Calculated properties

At the r²SCAN level, Ba4 O9 Sb2 (P63/m, #176) shows a pressure coefficient of the band gap dE_g/dP of 76.0 meV/GPa, a computed ∂Eg/∂(ln V) of -6.01 eV, a computed V(∂Eg^dir/∂V) of -5.91 eV and a bulk modulus of 79.1 GPa.
According to r²SCAN, Na2 Rh1 Sr6 (Fm-3m, #225) has a V/N of 47 Å³ per atom.
At the r2SCAN+U level, Mg2 Mn1 O6 Ta1 (P21/m, #11) shows a ΔE_hull of 103 meV atom⁻¹, a D_calc of 6.07 g/cm^3 and a formation enthalpy with spin-orbit coupling of -2.792 eV/atom.
According to r2SCAN shifted to the HSE06 gap, Cs1 F5 Np1 (C2/c, #15) has a refractive index for 589 nm light polarised parallel to the c-axis of 1.37, a refractive index along the b axis at 589 nm of 1.41 and a n(589 nm) for E ⊥ bc of 1.41.
According to r²SCAN, the 151Eu Mössbauer spectrum of Eu3BiV4O16 (C222) has a mean isomer shift δ with respect to EuF3 of 1.5 mm/s.
According to r2SCAN+rVV10, Au1 P2 Sr2 (C2/m, #12) has a lightness (L*) of 67, a colour parameter a* of -1, a CIELAB b* of -1 and a CIELAB chroma C* of 1.
According to r2SCAN+rVV10, Ba2RhPtBi4 (Amm2) has a bulk elastic modulus of 59 GPa.
At the r2SCAN+rVV10 level, BaAg2Se2 (I4/mmm) shows a Vzz(Ag) of -1.14 ×10²¹ V/m², a ηQ(Ag) of 0.00, a Vzz(Ba) of 0.83 ×10²¹ V/m², a ηQ(Ba) of 0.00, an unsigned quadrupole coupling constant (QCC) of Ba of 4.72 MHz and a position of the highest-frequency peak in the barium NQR spectrum of 2.36 MHz.